formula  symmetry  method  result
GdTlPo$_2$  R-3m  r2SCAN+rVV10  Tl 6p orbital occupancy per atom 1.1; occupied Tl 6p band centre relative to the VBM -4.24 eV; Po 6p orbital occupancy per atom 4.5; occupied Po 6p band centre relative to the VBM -2.51 eV
C15H12ClNO2  C2  r2SCAN+rVV10  V$_{zz}$ at the N nucleus -7.56 ×10²¹ V/m²; η$_Q$(N) 0.38; N quadrupolar coupling constant C$_Q$ (absolute value) 3.74 MHz; highest N NQR frequency 3.15 MHz; V$_{zz}$ at the Cl nucleus 34.9 ×10²¹ V/m²; η$_Q$(Cl) 0.13
SrZn$_3$Sb$_3$  R-3  r2SCAN+rVV10  bare plasma frequency ω$_{pl}$ 2.62 eV; root mean square (RMS) electron velocity on the Fermi surface 4.83 ×10⁵ m/s; resistivity–mean free path product (ρλ) 39.0 ×10⁻¹⁶ Ω m²; lowest Drude plasma frequency 1.67 eV; Drude plasma energy (maximum over directions) 2.98 eV; resistivity–mean free path product along the best axis 29.5 ×10⁻¹⁶ Ω m²
AgSbF$_6$  Ia-3  r2SCAN + SOC  band gap E$_g$ including spin-orbit coupling (r2SCAN) 2.11 eV
Ti$_3$Nb$_2$Rh$_2$  I4/mmm  DFT-r2SCAN  imaginary part of the interband dielectric function at 0.5 eV 104; imaginary part of the interband dielectric function at 0.75 eV 67; imaginary part of the interband dielectric function at 1 eV 62; imaginary part of the interband dielectric function at 1.25 eV 51; imaginary part of the interband dielectric function at 1.5 eV 41; imaginary part of the interband dielectric function at 2 eV 21
Ba$_2$Au$_4$Ga$_3$Sn  P-4m2  DFT-r2SCAN  Ga 4p orbital occupancy per atom 2.5; barycentre of the filled part of the Ga 4p band referenced to the Fermi energy -2.92 eV; Sn 5s orbital occupancy per atom 1.6; barycentre of the filled part of the Sn 5s band referenced to the Fermi energy -7.30 eV; Sn 5p orbital occupancy per atom 3.0; barycentre of the filled part of the Sn 5p band referenced to the Fermi energy -2.92 eV
La8CuSn2  C2/m  DFT-r2SCAN  mean La Bader volume 30.5 Å³; mean Cu Bader volume 29.8 Å³; mean Sn Bader volume 40.6 Å³
C8H23AgN2O5  P-1  r2SCAN+rVV10  NN O–H separation 0.97 Å; NN N–H separation 1.02 Å; NN C–H separation 1.09 Å; NN C–O separation 1.26 Å; NN Ag–N separation 2.16 Å
CaCu$_9$In$_2$  R-3m  DFT-r2SCAN  ρλ product along the least favorable axis 18.4 ×10⁻¹⁶ Ω m²
SrAgGa  Pnma  DFT-r2SCAN  CIE L* 82; CIELAB a* -4; b* -2; chroma in the CIE L*a*b* colour space 4
Mn2(SO3)(OH)2  Pnma  r2SCAN+U  splitting between the top valence band and the next same-spin band 0.00 eV
InSn  Cmmm  DFT-r2SCAN  imaginary part of the interband dielectric function at 0.5 eV 59; imaginary part of the interband dielectric function at 0.75 eV 35; imaginary part of the interband dielectric function at 1 eV 30; imaginary part of the interband dielectric function at 1.25 eV 34; imaginary part of the interband dielectric function at 1.5 eV 35; imaginary part of the interband dielectric function at 2 eV 29